Computed values

[r2SCAN+rVV10] Hg0.371Zn0.629Se (F-43m), random alloy: energy of formation = -0.59 eV/atom
[r2SCAN with HSE06 band edges] Si2(CN2)N2 (Aea2), P on Si's site: transition level above valence band (+1/-1) = 3.74 eV, transition level below conduction band (+1/-1) = 2.03 eV
[r2SCAN] Ru₃SrO₉ (001) (No. 11), outermost layer a half-occupied layer of O, subsurface Ru₂O₂ and, on the other side, outermost layer a half-occupied layer of O, subsurface 2 O and Ru₂O: mean surface energy = 0.84 J/m², mean tensile surface stress averaged over directions = -1.1 N/m
[HSE06] SnFeCu₂Se₄ (110) (No. 121), outermost layer a half-occupied layer of Se, subsurface FeSnSe₂, from the bulk band edges: electron affinity = 4.54 eV
[r2SCAN with HSE06 band edges] β-Ca2SiO4 (P21/c), O vacancy, site 4e at 0.15 0.17 0.14: zero phonon line (hole capture at charge -1) = 6.14 eV, relaxation energy (hole capture at charge -1) = 1.13 eV, mean phonon energy (hole capture at charge -1) = 61 meV, lower bound on the Huang Rhys factor (hole capture at charge -1) = 18.4, classical barrier to nonradiative capture (hole capture at charge -1) = 5.54 eV, emission peak if radiative (hole capture at charge -1) = 5.01 eV
[r2SCAN+rVV10 with HSE06 band edges] ordered Mg₀.₂Cd₀.₈S (No. 82), missing Mg atom (v_Mg): transition level above valence band (+2/0) = 0.73 eV, transition level below conduction band (+2/0) = 1.86 eV, transition level above valence band (-1/-2) = 1.40 eV, transition level below conduction band (-1/-2) = 1.19 eV
[r2SCAN with HSE06 band edges] In₂La₂BaO₇ (No. 136), K substitutional on Ba (K_Ba) (remark: further charges may be stable): transition level above valence band (0/-1) = 0.60 eV, transition level below conduction band (0/-1) = 3.48 eV
[HSE06] ordered Mg₀.₂₅Zn₀.₇₅Se (No. 121), Se self-interstitial (Seᵢ): transition level above valence band (+2/+1) = 0.31 eV, transition level below conduction band (+2/+1) = 2.37 eV, transition level above valence band (+1/0) = 0.34 eV, transition level below conduction band (+1/0) = 2.34 eV
[r2SCAN+rVV10 with HSE06 band edges] ordered GaSb₀.₇₅As₀.₂₅ (No. 215), Mg substitutional on Ga (Mg_Ga), defect formation energy minimized over growth conditions: formation energy with Fermi level at valence band top (charge 0) = 0.88 eV, formation energy with Fermi level at valence band top (charge -1) = 0.90 eV
[r2SCAN+U] Ni₀.₅Mn₀.₅WO₄ (No. 13), substitutionally disordered alloy: mean nearest neighbour distances (Ni–O) = 2.08 Å, mean nearest neighbour distances (Mn–O) = 2.15 Å
[r2SCAN] YbCuSi (P63/mmc), (10-12) surface, ending in CuSi over 2 Yb: moment within spheres of topmost atoms (Yb) = 0.14 μB
[HSE06] cubic InP (No. 216), complex of a C substitutional on P and a Zn substitutional on In (C_P–Zn_In) (remark: C_P–Zn_In(+2) can rearrange into a lower defect; the host may rearrange around C_P–Zn_In(+2)): net spin moment (charge +2) = 0 μB